CeSm4N5 (I4/m); r²SCAN; mean atomic volume 16.0 A^3/atom
RbGe2VCl8 (P-1); r2SCAN+U+rVV10; mean atomic volume 25.9 A^3/atom
FrMn(SeO4)2 (C2/m); r2SCAN+U; mean atomic volume 17.6 A^3/atom
CsK2TcO4 (I-42m); r²SCAN; mean atomic volume 21.0 A^3/atom
Ce2Cl5F2 (Cmmm); r2SCAN+U; mean atomic volume 29.9 A^3/atom
ScNiIrIn (F-43m); r²SCAN; mean atomic volume 16.0 A^3/atom
Nb2Zn3Al (R-3m); r²SCAN; mean atomic volume 14.9 A^3/atom
Na2AgAsS4 (I-4); r2SCAN+rVV10; mean atomic volume 22.6 A^3/atom